First-principles data

Formula & Case & Theory & Shortest adsorbate-surface Al(ads)···H(surf) contact (non-bonded) [Å] & Largest change in d(Al–Cl) from the free to the adsorbed molecule [Å] \\
\hline
AlMe2Cl adsorbed on diamond(111), with one H on each top C atom & molecular adsorbate, areal density 1.14 nm⁻² & r2SCAN+rVV10 & 2.56 & 0.011 \\